Compound  Method  Remark  Result
Tb on InAlP2 (110)  r²SCAN  -  interfacial energy per unit area (γ_int) -2.81 J m⁻²
Ag (100)/Ca3PN (100) interface, fit 2  r2SCAN+rVV10  this method failed a lab check: work of separation  work per unit area to separate the interface into two free surfaces 1.10 J m⁻²
Tm2O2S (01-11)/MgPdF6 (01-12) interface  r2SCAN+rVV10  -  work per unit area to separate the interface into two free surfaces 0.554 J m⁻²; smallest cross-interface atomic separation 2.20 Å; interfacial dipole energy -1.52 eV
SmRh (110)/TlBiTe2 (10-14) interface  r2SCAN+rVV10  this method failed a lab check: work of separation  work per unit area to separate the interface into two free surfaces 1.68 J m⁻²
MoP (10-11)/Sm2O2Te (101) interface  r2SCAN+rVV10  -  smallest cross-interface atomic separation 2.17 Å; interfacial dipole energy 2.47 eV
PtSn (10-10)/SnO (001) interface  r2SCAN+rVV10  -  smallest cross-interface atomic separation 2.95 Å; interfacial dipole energy 0.691 eV
SnSe on WSi2N4  HSE06 with r2SCAN's spin-orbit shift  -  calculated band gap Eg of WSi2N4 2.73 eV; calculated band gap Eg of SnSe 1.51 eV
ScGe2 (010)/InPO4 (011) interface  r2SCAN+rVV10  -  smallest cross-interface atomic separation 2.11 Å; interfacial dipole energy -3.12 eV
LaRh2 (100) on Sr3BiN (100), fit 2  r2SCAN+rVV10 with HSE06 band edges  this method failed a lab check: a barrier's change between two metals on one substrate  Schottky barrier Φn 0.729 eV
1L-WS2 on a MoSi2 (110) electrode  r2SCAN+rVV10 with HSE06 band edges  this method failed a lab check: a barrier's change between two contacts, against spectra  Schottky barrier Φn 0.434 eV; Schottky barrier Φp 1.63 eV
R-3c Ti2O3(0001) on F-43m ZnTe(110), fit 3  r2SCAN+rVV10 with HSE06 band edges  this method failed a lab check: a barrier's change between two metals on one substrate  Schottky barrier Φn 1.31 eV; Schottky barrier Φp 0.722 eV
Fm-3m ZrN(100) on Cmcm TiSi2(010)  r2SCAN+rVV10  -  smallest cross-interface atomic separation 2.83 Å